Compound; Symmetry; System; Functional; Result
Gd2HgO4; C2/m; -; r2SCAN; mean atomic volume 15 A^3/atom
CrO₂; C2/m, #12; element: Li; r²SCAN+U; "avg. E_bind of interstitial Li 3.88 eV atom⁻¹; average lithium insertion voltage 3.88 V; volume expansion upon Li insertion 5.3 %; energy above competing phases after full Li insertion 18 meV atom⁻¹; average Li insertion potential 3.88 V"
Eu5Nb4SbO20; I41/a; -; r2SCAN; "density 6.75 g/cm³; energy above the lowest-energy combination of other phases 15 meV atom⁻¹; E_coh 6.18 eV atom⁻¹"
Sc₂VIr₅B₂; P4/mbm, #127; -; PBE; net magnetic moment μ 0.1 μ_B/atom
Mg₂Ga₂O₅; C2/m, #12; -; r2SCAN; "density 4.93 g/cm³; energy above the lowest-energy combination of other phases 41 meV atom⁻¹; E_coh 5.06 eV atom⁻¹"
Ti(PO₄)F; C2/c, #15; -; r²SCAN+rVV10; net magnetic moment μ 0.0 μ_B/atom
TaMo₂Si₆; I4/mmm, #139; -; r2SCAN; net magnetic moment μ 0.0 μ_B/atom
CsBaBi; P63/mmc; -; r²SCAN+rVV10; K_0 22 GPa
CaPt₃Ge; P4mm, #99; -; r2SCAN; "density 12.53 g/cm³; energy above the lowest-energy combination of other phases -35 meV atom⁻¹; E_coh 5.44 eV atom⁻¹; DOS at the Fermi level 0.23 per eV per atom"
P₄S₃Br₂; C2, #5; -; r²SCAN+D4; formation enthalpy -0.2 eV atom⁻¹
HfPdSi; Pnma, #62; -; r2SCAN; K_0 181 GPa
Na3HTe; Pm-3m; -; HSE06; net magnetic moment μ 0.0 μ_B/atom